Calculated properties

Task: estimate the LDA result for Fe3Al2Si (space group P-3m1).
Answer: net moment 0.16 μB/atom

Task: estimate the HLE17 result for the Mn-Co-Al compound MnCoAl₂ (space group P4/mmm).
Answer: net moment 0.89 μB/atom

Q: What does r²SCAN give for BaSrIrO4 (space group I4mm)?
A: The net moment is 0.14 μB/atom.

Q: What does r²SCAN give for CuZn2P2O8 (space group P-1) (-2.4% biaxial strain in the (100) plane)?
A: The net moment is 0.08 μB/atom.

Q: What does r²SCAN give for TiFeO3 (space group R3c)?
A: The net moment is 0.80 μB/atom.

Task: estimate the GGA-PBEsol result for the Pr-Li-In compound PrLi₂In (space group Fm3̄m).
Answer: net moment 0.55 μB/atom

Q: What does r²SCAN give for Mn2CoN (space group P-6m2) (remark: doubtful: the run may have ended in a false, metastable or unconverged electronic or spin state)?
A: The net moment is 0.94 μB/atom.

Task: estimate the HSE result for MnInF6 (space group R-3m).
Answer: net moment 0.25 μB/atom

Task: estimate the r²SCAN result for the titanium niobium oxide TiNbO₄ (space group I4̄m2).
Answer: net moment 0.11 μB/atom

Q: What does optB88-vdW give for the lithium chromium sulfide LiCrS₂ (space group C2/m)?
A: The net moment is 0.00 μB/atom.

Task: estimate the GGA-PBEsol result for the Hf-Fe compound Hf₂Fe₇ (space group C2/m) (+2.25% shear strain between [100] and [010]).
Answer: net moment 1.44 μB/atom

Q: What does BEEF-vdW give for the Rh-Ni-Ga compound Rh₃NiGa₂ (space group P3̄m1) (-3% uniaxial strain along [1-100], other dimensions held)?
A: The net moment is 0.22 μB/atom.

Task: estimate the r²SCAN result for SrCaIr2O6 (space group C2/m).
Answer: net moment 0.19 μB/atom

Q: What does TPSS give for the calcium iridium oxide Ca₃IrO₆ (space group Fm3̄m)?
A: The net moment is 0.24 μB/atom.

Q: What does HSE06+D3(BJ) give for LiP₂VS₆ (space group P2/c) (remark: not the ground state)?
A: The net moment is 0.20 μB/atom.

Q: What does PBEsol+SOC give for the cesium gadolinium oxide CsGdO₂ (space group P6₃/mmc) (+4.5% biaxial strain in the (0001) plane)?
A: The net moment is 1.74 μB/atom.

Task: estimate the HSE result for the copper tungsten oxide Cu₂WO₅ (space group C2/m) (remark: doubtful).
Answer: net moment 0.00 μB/atom

Task: estimate the r²SCAN result for Pt7Ni4 (space group P-1).
Answer: net moment 0.55 μB/atom

Task: estimate the OFR2 result for the uranium rhodium silicide URh₂Si₂ (space group I4/mmm).
Answer: net moment 0.00 μB/atom

Task: estimate the GGA-PBEsol result for the Mn-Ni compound MnNi₂ (space group P2₁/m) (-1.5% uniaxial strain along [100]).
Answer: net moment 0.00 μB/atom

Task: estimate the SOGGA result for TiMo3S2Se4Te2 (space group P3m1).
Answer: net moment 0.02 μB/atom

Task: estimate the HSE result for Sc2Ru3Co (space group R-3m) (-1% uniaxial strain along [0001]).
Answer: net moment 0.13 μB/atom

Q: What does GGA-PBEsol give for the vanadium tin platinum selenide VSn₂PtSe₈ (space group P3m1) (-0.8% uniaxial strain along [0001])?
A: The net moment is 0.11 μB/atom.

Task: estimate the HSE12 result for the cesium nickel rhodium sulfide Cs₂NiRhS₄ (space group P2/c) (-2% uniaxial strain along [010]).
Answer: net moment 0.12 μB/atom